DFT results

Within DFT (r2SCAN), an In atom (bonded to 6 O at 2.11 to 2.43 Å) in amorphous InGaZnO4 quenched at 3 K/ps (defect-free, quenched sample 4) (remark: such values missed their lab check, which had only other elements; a learned potential made the glass) is found to have a ¹¹⁵In quadrupolar coupling constant C_Q of 95 MHz and a quadrupolar asymmetry of 0.30.